First-principles data

MS1 run on MoW6Al in R-3m finished: theoretical Eg = 0.00 eV
PBEsol+D3 run on InGa3P2Sb2 in Cmm2, -3% uniaxial strain along [100] finished: theoretical Eg = 0.00 eV
HSE run on Mg3Nb6O11 in P-3m1, -2.25% biaxial strain in the (0001) plane, other dimensions held finished: theoretical Eg = 1.15 eV
N12-SX run on Fe7TlN2 in P4/mmm finished: theoretical Eg = 0.00 eV